- tetragonal AlZn$_{2}$CaSi [I$\bar{4}$m2], neutral antisite Zn on the Al sublattice (Zn$_{Al}$), relative to the pure elements, supercell of 25 atoms: MS-B86bl (remark: doubtful: it includes the strain energy of another functional's geometry) E$_{form}$ 0.0 eV
- orthorhombic Zr$_{4}$CO [Pnc2], neutral C monovacancy (V$_{C}$), relative to the pure elements, supercell of 24 atoms: LDA (remark: doubtful: it includes the strain energy of another functional's geometry) E$_{form}$ 1.9 eV
- Ga5Al2As6Sb [Cm], neutral Sb-on-As antisite (site 6 of 6), 42-atom cell, from the pure elements: mBEEF (remark: doubtful: it includes the strain energy of another functional's geometry) E$_{form}$ 0.6 eV
- monoclinic Cu$_{9}$Ag$_{2}$Ca [C2/m], neutral O interstitial (O$_{i}$), relative to the pure elements, supercell of 36 atoms: BEEF-vdW (remark: doubtful: it includes the strain energy of another functional's geometry) E$_{form}$ -0.7 eV